With PBE, we obtain for TiN-gated GaN with an 8-monolayer nitride barrier (layer sequence 7×Al, 1×Ga) and In in channel monolayer 3 at strain ε = −2.4% (remark: planes in order from the GaN) a sheet electron density of 18.3 10¹²/cm², a mean height of the potential barrier of 1.94 eV, a smallest buckling of any nitride plane of 0.61 angstrom, a two-dimensional electron gas (2DEG) depth of 5.99 angstrom and a sub-band separation of 1.16 eV.
With LDA, we obtain for NbN on nitride planes Al·Al·Al·Ga·Al·Al·Ga·Al·Al·Ga·Al on GaN at +0% strain, In in channel plane 4 (remark: planes in order from the GaN) a sheet electron density of 17.8 10¹²/cm², a mean height of the potential barrier of 1.49 eV, a smallest buckling of any nitride plane of 0.54 angstrom, a two-dimensional electron gas (2DEG) depth of 7.51 angstrom and a sub-band separation of 1.00 eV.